First-principles data

Task: estimate the r²SCAN result for indium gallium yttrium phosphide (InGaY<sub>4</sub>P<sub>6</sub>) [Cm].
Answer: density 3.825 g/cm³, mean distance to the nearest neighbour 2.575 Å, lattice constant a 14.19 Å, lattice constant b 4.382 Å, lattice constant c 10.14 Å and β of the conventional cell 90.56 °

Q: What does PET-OMAD-S (machine-learned potential) give for Mg<sub>2</sub>ScWSO<sub>5</sub> [P1]?
A: The transverse speed of sound in a polycrystal is 3.182 km/s and the elastic Debye temperature is 461.1 K.

Q: What does HSE give for the Ni-Au-Pb compound NiAuPb<sub>2</sub> [P-3m1] (ε<sub>biax</sub> = -3.6% in the (10-10) plane) (remark: without LO-TO splitting)?
A: The highest zone-center phonon frequency is 241 cm-1.

Q: What does r2SCAN+D4 give for RbAuSeSO<sub>8</sub> [P1]?
A: The mean electronic relative permittivity is 3.162 and the long-wavelength refractive index (mean over directions) is 1.778.

Task: estimate the N12 result for the Cd-Zn-Al compound Cd<sub>2</sub>Zn<sub>3</sub>Al [R-3m].
Answer: density of states within about 0.2 eV of the Fermi level 0.331 states/eV per atom

Q: What does HSE give for Pd2AgZn [Fm-3m] (at 4 GPa)?
A: The density of states within about 0.2 eV of the Fermi level is 0.126 states/eV per atom.

Q: What does MACE-MPA-0 (machine-learned potential) give for Sr2InSbO6 [C2/m] (remark: without LO-TO splitting)?
A: The highest zone-center phonon frequency is 703 cm-1.

Task: estimate the PET-OMat-S (machine-learned potential) result for bismuth nitride (Bi<sub>2</sub>N) [I4<sub>1</sub>/amd] (remark: without LO-TO splitting).
Answer: highest zone-center phonon frequency 189 cm-1

Task: estimate the GGA-PBEsol result for zirconium palladium silicide (ZrPdSi) [P-62m].
Answer: elastic constant C33 252.3 GPa, elastic constant C44 114.1 GPa, Poisson's ratio (Hill average) 0.296, longitudinal speed of sound in a polycrystal 6.058 km/s, transverse speed of sound in a polycrystal 3.261 km/s and elastic Debye temperature 429.0 K

Q: What does r²SCAN give for the Ta-V-Au compound TaVAu<sub>6</sub> [Cmmm]?
A: The density is 17.13 g/cm³, the mean distance to the nearest neighbour is 2.858 Å, the lattice constant a is 5.938 Å, the lattice constant b is 7.778 Å, the lattice constant c is 5.933 Å and the mean distance from the Au site to its 12 nearest neighbours is 2.897 Å.

Q: What does r2SCAN+rVV10 give for indium iron bromide (InFeBr<sub>6</sub>) [P-1]?
A: The formation energy is -0.99 eV/atom.

Q: What does HSE give for iron silicide (Fe<sub>2</sub>Si) [P-3m1] (+1.5% shear deformation between [0001] and [11-20])?
A: The calculated band gap is 0.00 eV.

Q: What does HSE give for MgCd2Zn2S5 [Imm2]?
A: The calculated smallest direct gap is 2.869 eV.

Task: estimate the PET-MAD-S 1.6 (machine-learned potential) result for the Pd-Cu-Sn compound PdCu<sub>2</sub>Sn<sub>2</sub> [P-6m2].
Answer: lowest optical phonon at the zone centre (negative if imaginary) 51.28 cm⁻¹

Task: estimate the r²SCAN result for SiGeO<sub>4</sub> [P1].
Answer: volume 13.0 Å³/atom

Task: estimate the GGA-PBEsol result for Rb<sub>2</sub>PdF<sub>3</sub>Br [Amm2].
Answer: elastic Debye temperature 172.1 K